DFT results

| formula | symmetry | method | average distance from the Se site to its first coordination shell [Å] |
|---|---|---|---|
| Cs6ZnSnSe6 | #8 | GGA-PBEsol | 2.532 |
| ordered Hf0.5Ti0.5Se2 | #11 | GGA-PBEsol | 2.657 |
| BaPSe3 | #14 | GGA-PBEsol | 2.196 |
| MgCdSn2Se4 | P2/m | rev-vdW-DF2 | 2.861 |
| BiSbSe3 | C2 | GGA-PBE | 2.797 |
| CuMnV2Se7 | C2 | GGA-PBEsol | 2.458 |
| Au2BiSbSe4 | #9 | GGA-PBE | 2.536 |
| InAlSe3 | #12 | GGA-PBEsol | 2.593 |
| aluminium selenide | #12 | GGA-PBE | 2.526 |
| ordered In0.5Ga0.5AlSe3 | #8 | GGA-PBE | 2.630 |
| Ag2H2OSe | Pm | GGA-PBEsol | 1.526 |
| K2Hg3Ge2Se8 | C2 | GGA-PBE | 2.471 |
| Ge2BiSbSe5 | #8 | GGA-PBEsol | 2.849 |
| YTaSe4 | C2/c | r2SCAN meta-GGA | 2.526 |
| TaVSe5 | #6 | GGA-PBE | 2.629 |
| manganese phosphorus triselenide | #12 | rev-vdW-DF2 | 2.226 |
| Hf2ZrSiSe8 | #8 | GGA-PBE | 2.606 |
| GaAlSe3 | #8 | GGA-PBEsol | 2.523 |
| ScInSe3 | #8 | GGA-PBE | 2.837 |